Computed values

Crystal  Case  Theory  Remark  Result
hydroxylated β-Ga2O3(010) surface (5.8 terminal OH nm⁻², 5.8 bridging OH nm⁻²)  reaction O-H* + ZnCl2 → O-ZnCl* + HCl (first ligand exchange), 1.37 nm² cell  transition-state theory on ωB97M-V//r2SCAN+rVV10  r2SCAN+rVV10 missed its lab check on barriers; a higher saddle may lie on the way; a lower path may exist; the saddle covers only a later part of the step  decadic logarithm of the kinetic constant in 1/s from the starting configuration of the reaction path at 100 °C -1.3; decadic logarithm of the kinetic constant in 1/s from the starting configuration of the reaction path at 200 °C 1.8; decadic logarithm of the kinetic constant in 1/s from the starting configuration of the reaction path at 300 °C 3.8; decadic logarithm of the kinetic constant in 1/s from the starting configuration of the reaction path at 400 °C 5.2
gas-phase reaction YCl → Y + Cl  -  PBE0-D3(BJ)  not checked against measurements  DH_298 (bond dissociation enthalpy) 503.0 kJ/mol; ΔS(298 K, 1 bar) for the reaction 100 J/(mol K)
gas-phase dissociative electron attachment e⁻ + AlMe3(PMe3) → AlMe3⁻ + PMe3  -  r2SCAN-D4//ωB97X-D3(BJ)  not checked against measurements  thermochemical threshold at 0 K 0.91 eV
Al(C2H5)2I* → Al(C2H5)2* + I* on the Al-terminated θ-CuAl2(001) surface  -  harmonic transition-state theory on r2SCAN+rVV10//rev-vdW-DF2  the same calculation in rev-vdW-DF2 missed its lab check on barriers  decadic logarithm of the forward rate coefficient in s⁻¹ at 200 °C 10.0; decadic logarithm of the forward rate coefficient in s⁻¹ at 300 °C 10.4; decadic logarithm of the forward rate coefficient in s⁻¹ at 400 °C 10.7; log10 of the reverse reaction rate per site in s⁻¹ at unit coverages and 300 °C 10.8; log10 of the reactive sticking probability at 300 °C 0.0